Computed values

Q: What does DFT-r2SCAN give for Cs4La7Th5Ge10Se14 in P1 (metal: Cs, role: anode)?
A: The mean Cs half-cell voltage on discharge to 0.05 V is 0.44 V, the gravimetric Cs capacity (0.05 V lower cut-off) is 137 mAh/g and the ΔV/V (Cs half-cell, discharged to 0.05 V) is 108 %.